Crystal  Symmetry  Case  Method  Remark  Surface energy [J/m²]
Hf<sub>2</sub>RuAl<sub>3</sub>(10-10) slab  P6<sub>3</sub>/mmc, #194  13.6 Å film  GGA-PBEsol  -  1.85
Pt<sub>2</sub>Ni<sub>5</sub>Ga<sub>2</sub>(100) slab  C2/m, #12  10.5 Å film  PET-OMat-S (machine-learned potential)  -  1.92
YNi<sub>2</sub>Al<sub>2</sub>(100) slab  I4/mmm, #139  3.9 Å film  HSE12s+SOC  doubtful: it includes the strain energy of another functional's geometry  1.67
TiMoN(110) slab  I4<sub>1</sub>md, #109  5.9 Å film  GGA-PBEsol  -  2.96